{"formula": "(001)-oriented MnP-type palladium monogermanide surface", "case": "d_slab = 9.5 Å", "xc": "DFT-PBEsol", "work function [eV]": 4.60}
{"formula": "orthorhombic titanium(IV) oxide (TiO2)", "sg": "Pnma, #62", "case": "(001) surface, d_slab = 9.0 Å", "xc": "AM05", "calculated band gap [eV]": 2.41, "lab value": "bulk TiO2 (anatase, I41/amd): band gap = 3.23 eV"}
{"formula": "(001)-oriented B1 sodium hydride surface", "case": "d_slab = 21.6 Å", "xc": "DFT-PBE", "electron affinity [eV]": 0.94}
{"formula": "alpha-Ga4GeO8", "case": "neutral V_{O} (next to 4 Ga), 26-atom supercell, elemental reference states", "xc": "SevenNet-l3i5 (machine-learned potential)", "formation energy [eV]": 4.62}
{"formula": "orthorhombic ordered PbSe0.5Te0.5", "sg": "Pmc21, #26", "xc": "DFT-PBEsol", "lattice constant a [Å]": 4.336, "lattice constant b [Å]": 7.529, "lattice constant c [Å]": 7.833, "density [g/cm³]": 8.064, "mean distance to the nearest neighbour [Å]": 2.996, "shortest distance between two atoms [Å]": 2.943}
{"formula": "(11-20)-oriented trigonal ordered Ga0.5Al0.5N surface", "sg": "P3m1, #156", "case": "d_slab = 9.5 Å", "xc": "DFT-r2SCAN", "ionization energy [eV]": 6.07}
{"formula": "tetragonal carborundum (SiC)", "sg": "I-4m2, #119", "case": "Ga_{Si}, 1-in-16 doping, with -1.2% equibiaxial strain parallel to (001)", "xc": "DFT-HSE06", "calculated widest gap near the Fermi level [eV]": 1.948, "calculated gap between filled and empty levels [eV]": 0.000, "lab value": "undoped SiC (6H, P63mc): band gap = 3.0 eV (300 K)"}
{"formula": "(11-20)-oriented rhombohedral ordered AlP0.5Sb0.5 surface", "sg": "R3m, #160", "case": "d_slab = 8.2 Å", "xc": "SCAN", "calculated band gap [eV]": 1.08}
{"formula": "tetragonal Zn4SnSiO8", "sg": "I-4, #82", "case": "Ga_{Zn}, 1 in every 8 substituted", "xc": "DFT-PBEsol", "substitution energy [eV]": 0.07}
{"formula": "monoclinic BiSbTe3", "sg": "P2/m, #10", "xc": "PBE+D3(BJ)", "lattice constant a [Å]": 7.496, "lattice constant b [Å]": 4.318, "lattice constant c [Å]": 10.34, "density [g/cm³]": 7.302, "mean distance to the nearest neighbour [Å]": 3.047, "β of the conventional cell [°]": 104.0}
{"formula": "Zr2NbN3", "sg": "P-3m1", "xc": "optB88-vdW", "density of states within about 0.2 eV of the Fermi level [states/eV per atom]": 0.356}
{"formula": "tetragonal Hf5TiCr2N8", "sg": "I4/mmm, #139", "xc": "DFT-r2SCAN", "magnetic moment [μB per atom]": 0.38}
{"formula": "monoclinic FeCo5", "sg": "Cm, #8", "case": "Ru_{Co} (site 6 of 10), 3.33% Ru-doped", "xc": "DFT-PBEsol", "lattice constant a [Å]": 12.81, "lattice constant b [Å]": 2.466, "lattice constant c [Å]": 9.088, "mean distance from the doped site to its 12 nearest neighbours [Å]": 2.477}
{"formula": "monoclinic Cu4In3AlO8", "sg": "P2/m, #10", "case": "Zn_{Cu} (site 2 of 2), 25% Zn-doped", "xc": "DFT-r2SCAN", "lattice constant a [Å]": 5.606, "lattice constant b [Å]": 3.183, "lattice constant c [Å]": 11.80, "mean distance from the doped site to its 2 nearest neighbours [Å]": 1.937, "change in volume per atom [%]": 1.854}
{"formula": "W2MoS6", "sg": "Cm", "case": "sheet, 2 layers", "xc": "PET-MAD-S 1.6+D3(BJ) (machine-learned potential)", "cleavage energy [J/m²]": 0.53}
{"formula": "(100)-oriented tetragonal Cd3F2Br4 surface", "sg": "I4/mmm, #139", "case": "d_slab = 11.9 Å", "xc": "DFT-PBEsol", "mean distance to the nearest neighbour [Å]": 2.398, "distance between the film's outermost nuclei [Å]": 11.64, "shortest distance between two atoms [Å]": 2.031}